With r²SCAN, we obtain for Os₂Re₂N (P6₃/mmc) a density of 20.44 g/cm³, a cohesive energy of 7.25 eV/atom and a states at Fermi level of 0.435 per eV per atom.

With r2SCAN+rVV10, we obtain for Li2BiO2I (Pmm2) a net magnetic moment of 0.00 μB/atom.